Calculated properties

Task: estimate the PBEsol on rescaled r²SCAN geometries result for a self-supporting film (orientation (110), thickness 0.67 nm) of Rh (Fm-3m) (5 atomic layers, with 9.8 N atoms/nm² adsorbed in an ordered layer on the top face, 300 K, current along [001]) (remark: not checked against measurements; functionals differ widely on its moments).
Answer: G_ball/W (ΔE_F = -0.2 eV) 9.20 G₀/nm, G_ball/W (ΔE_F = -0.1 eV) 10.5 G₀/nm, G_ball/W (ΔE_F = +0.1 eV) 11.5 G₀/nm and G_ball/W (ΔE_F = +0.2 eV) 10.2 G₀/nm

Task: estimate the PBEsol on rescaled r²SCAN geometries result for a self-supporting film (orientation (0001), thickness 2.99 nm) of Ru (P6_3/mmc) (14 atomic layers, 300 K, current along [1-100]) (remark: not checked against measurements).
Answer: G_ball/W (ΔE_F = -0.2 eV) 55.7 G₀/nm, G_ball/W (ΔE_F = -0.1 eV) 55.5 G₀/nm, G_ball/W (ΔE_F = +0.1 eV) 57.5 G₀/nm and G_ball/W (ΔE_F = +0.2 eV) 57.5 G₀/nm

Q: What does PBEsol + non-self-consistent spin-orbit coupling on rescaled r²SCAN geometries give for a free-standing 0.27 nm thick (110) film of Ir (Fm-3m) (2 atomic layers, 300 K, current along [001]) (remark: not checked against measurements)?
A: The G_ball/W (ΔE_F = -0.2 eV) is 3.10 G₀/nm, the G_ball/W (ΔE_F = -0.1 eV) is 3.48 G₀/nm, the G_ball/W (ΔE_F = +0.1 eV) is 4.44 G₀/nm and the G_ball/W (ΔE_F = +0.2 eV) is 4.90 G₀/nm.

Q: What does RPBE on rescaled r²SCAN geometries give for a self-supporting film (orientation (100), thickness 0.95 nm) of Mo (Im-3m) (6 atomic layers, 300 K, current along [001]) (remark: not checked against measurements)?
A: The G_ball/W (ΔE_F = -0.2 eV) is 14.4 G₀/nm, the G_ball/W (ΔE_F = -0.1 eV) is 13.9 G₀/nm, the G_ball/W (ΔE_F = +0.1 eV) is 11.0 G₀/nm and the G_ball/W (ΔE_F = +0.2 eV) is 9.06 G₀/nm.